Simulation summary

an antiparallel bilayer of HfSe2 on GaSe in AbbA AcB stacking, sites lettered from the bottom, anions in capitals, strained to a common lattice
functional: r2SCAN+rVV10
remark: not checked against measurements
total energy relative to the AbbA BaC-stacked bilayer: 62.59 meV per unit cell
interlayer gap Δz between the interfacial atomic planes: 3.833 Å
electrostatic potential jump from the vacuum below to the vacuum above: -94.8 mV